DFT results

According to BEEF-vdW, the Ni-Cu compound NiCu2 (I4/mmm) (on the lattice of NiAu2) (remark: doubtful: the average over energy may be far from the value at the Fermi level itself, and can even change the other way) has a near-Fermi-level density of states (DOS, window half-width ≈ 0.2 eV) of 1.019 states/eV per atom and an average vF of 2.782 10⁵ m/s. According to rVV10, CSe2 (Cmce) (at 3 GPa) has a calculated energy band gap of 1.03 eV. At the HSE12s level, the Nb-Ir-Pt compound Nb2IrPt5 (I4/mmm) (-3% uniaxial strain along [100]) shows a volume per atom of 15.1 Å³ per atom. According to rev-vdW-DF2, FeRhCoSi (iron rhodium cobalt silicide) (F-43m) (+1% uniaxial strain along [001]) has a volume per atom of 12.0 Å³ per atom. At the PET-OMAD-S (machine-learned potential) level, Mg2SeTe (R-3m) (-0.8% biaxial strain in the (0001) plane) shows an energy relative to the unstrained structure of 0.983 meV per atom and an average of the two in-plane principal stresses (tension taken as positive) of -0.870 GPa. According to MACE-MPA-0 (machine-learned potential), TiCoZn (Cmcm) (on the lattice of ZrCoZn) (remark: without LO-TO splitting) has an ω_max(Γ) of 247 cm⁻¹. At the PBEsol level, CaCdSi (calcium cadmium silicide) (P6_3/mmc) shows a near-Fermi-level density of states (DOS, window half-width ≈ 0.2 eV) of 0.176 states/eV per atom, a GH of 34.46 GPa, an E_Hill of 84.12 GPa, a c11 of 136.3 GPa, a c12 of 47.20 GPa and a c13 of 33.02 GPa. At the LDA (VWN) level, TaGe2 (tantalum germanide) (I4/mmm) shows a near-Fermi-level density of states (DOS, window half-width ≈ 0.2 eV) of 0.282 states/eV per atom and an average vF of 7.730 10⁵ m/s. According to PBEsol, Ag2ZnGa (I-4m2) has a volume per atom of 15.8 Å³ per atom. According to r2SCAN, Hf3Si (I4/mmm) has a near-Fermi-level density of states (DOS, window half-width ≈ 0.2 eV) of 0.597 states/eV per atom, an average vF of 4.035 10⁵ m/s, an orientationally averaged unscreened plasma frequency of 4.076 eV, an in-plane Drude plasma frequency of 4.390 eV, a free-carrier plasma energy in the c direction of 3.362 eV and a direction-averaged ρλ of 15.76 10⁻¹⁶ Ω m². At the PET-MAD-S 1.6 (machine-learned potential) level, cubic BAs (F-43m) (+1.5% uniaxial strain along [001]) shows an energy relative to the unstrained structure of 2.305 meV per atom and a longitudinal stress in uniaxial tension (+) or compression (−) of 3.494 GPa. At the Tersoff (force field) level, Si3C (P-4m2) (+0.8% biaxial strain in the (001) plane) (remark: doubtful: it relaxed to a cell whose proportions differ from the given one's by over 8%) shows a volume per atom of 14.3 Å³ per atom. According to LDA, BaLi2SiTe3Se (Cm) has a hole conductivity effective mass (directional harmonic mean) of 0.508 mₑ. At the mBEEF level, WMoO6 (tungsten molybdenum oxide) (R3m) shows an average electron effective mass of 0.96 mₑ. According to SevenNet-0 (machine-learned potential), CdZn3Se3Te (P3m1) has a bulk modulus K of 47 GPa. According to r2SCAN, AuInTe4 (gold indium telluride) (C2/m) has a wavenumber of the lowest-lying optical phonon at the Brillouin zone centre (negative if imaginary) of -31.78 cm⁻¹. At the HSE06 level, In2SbSe (P4/mmm) (remark: without LO-TO splitting) shows an ω_max(Γ) of 153 cm⁻¹. At the HSEsol level, NiGaO3 (nickel gallium oxide) (P6_3/mmc) (+1% biaxial strain in the (11-20) plane, other dimensions held) shows a maximum atom-resolved spin moment of 1.025 μB, an energy relative to the unstrained structure of -39.03 meV per atom and an average of the two in-plane principal stresses (tension taken as positive) of 1.353 GPa. At the r2SCAN level, Mo4Si3Ge (C2/m) shows a near-Fermi-level density of states (DOS, window half-width ≈ 0.2 eV) of 0.683 states/eV per atom. At the LAK level, SnGe9 (tin germanide) (R3m) shows a near-Fermi-level density of states (DOS, window half-width ≈ 0.2 eV) of 0.014 states/eV per atom. According to AM05, Na5LiO6 (sodium lithium oxide) (R32) has a relative permittivity εr (electronic contribution, averaged over directions) of 2.605, a long-wavelength index of refraction (isotropic average) of 1.614 and a double refraction (ne − no) of 0.170. According to SCAN+rVV10, MgYIr2Ga2 (P-3m1) has a volume per atom of 17.1 Å³ per atom. According to r²SCAN+D3(BJ)-ATM, Li2LaGaO4 (I-42m) (on the lattice of Li2LaAlO4) has a static dielectric constant ε0 of 12.5. According to PBEsol, the Lu-Pd-Ag compound Lu2PdAg (P4/mmm) (remark: doubtful) has a near-Fermi-level density of states (DOS, window half-width ≈ 0.2 eV) of 0.560 states/eV per atom and an average vF of 6.642 10⁵ m/s. At the PBEsol+D3(BJ) level, Ca2MgO3 (calcium magnesium oxide) (P-3m1) shows a hole conductivity effective mass (directional harmonic mean) of 0.879 mₑ, a GH of 91.33 GPa, an E_Hill of 222.6 GPa, a c11 of 242.7 GPa and a c12 of 76.88 GPa. At the LDA+U level, AuHg2AlS4 (I-42m) (on the lattice of AgHg2AlS4) shows a calculated energy band gap of 0.00 eV. At the r2SCAN level, B7N4Sb3 (I-4m2) shows a crystal density of 5.287 g/cm^3, a mean distance to the closest neighbouring atom of 1.911 Å, a unit cell dimension a of 2.728 Å, a c of 41.95 Å and a mean distance d_avg of the 4 nearest atoms from the Sb site of 2.540 Å. At the r2SCAN level, Ba4N2ClI (R-3m) shows a hole conductivity effective mass (directional harmonic mean) of 1.697 mₑ. At the optB88-vdW level, the Zr-Ru compound Zr3Ru (Immm) shows an E_f of -0.33 eV atom⁻¹. According to DSH, Ba4As2HBr (R-3m) (+3% biaxial strain in the (0001) plane) has a calculated Eg^dir of 2.628 eV. According to HSE06, PdTl2Cl6 (Fm-3m) (remark: without LO-TO splitting) has an ω_max(Γ) of 347 cm⁻¹. According to HISS+SOC, Ca2SnTe3 (Immm) (+2% uniaxial strain along [010]) has a calculated Eg^dir of 1.698 eV.